DFT results

At the HISS+SOC level, the (010) surface of Ag2SiSe3 [P21/c] (10.3 Å film) shows a calculated band gap of 2.9 eV.
Measurements on VPt3 (phase not stated) find an ordered moment of 1 μB (for V, 1.7 K, atomically ordered). At the HSE12s level, D022 VPt3 [I4/mmm] shows a density of states within about 0.4 eV of the Fermi level of 0.573 states/eV per atom, a spin polarisation near the Fermi level of 36.85 % and a largest spin moment on one atom of 2.115 μB.
At the DFT-LDA level, the (10-10) surface of YSc2Al6 [P6/mmm] (13.4 Å film) shows a density of states within about 0.2 eV of the Fermi level of 0.563 states/eV per atom.
At the HSE06+D3(BJ) level, Ge substituting for Mo in 2H-MoSe2 [P63/mmc] (1 in 8) shows a calculated gap between filled and empty levels of 0.149 eV.
According to HISS, a Bi-on-Ti substitution (Bi(Ti)) in L12 TiRh3 (with 25% bismuth) has a density of states within about 0.4 eV of the Fermi level of 0.429 states/eV per atom.
At the SG4 level, Sr2PdAl(11-20) surface [R3m] (film 8.7 angstroms in thickness) shows a work function of 2.9 eV.
At the HSE06+D3 level, H8N2IBr [P4mm] shows a volume of 13 Å³ per atom.
At the DFT (PBEsol) level, a Cu-on-Mn substitution (Cu(Mn)) in CrMnFeGa [F-43m] (1/8 substitution) shows a density of states within about 0.4 eV of the Fermi level of 0.997 states/eV per atom.